DFT results

cubic Cu (copper) (Fm-3m, #225), (111) cleavage through a layer of substitutional Sn on Cu sites, 9.04 Sn per nm² or 1 per 2 primitive cells of the plane, neutral cell, cut between atomic planes 2.06 Å apart
functional: DFT (r2SCAN)
remark: this method missed its lab check; the guests by themselves already part the crystal
change in relaxed work of separation per Sn atom (bulk-to-surface segregation energy, negative if embrittling): -1.28 eV
relative shift of the relaxed separation work from the pure-crystal value: -58.9 %